First-principles data

Zn3Se2Te (P-3m1), constrained to the Sn3Se2Te lattice by WC -> density of states within about 0.2 eV of the Fermi level 0.362 states/eV per atom
TaSi4Ge5 (Cm) by DFT (PBE) -> energy of formation 0.30 eV/atom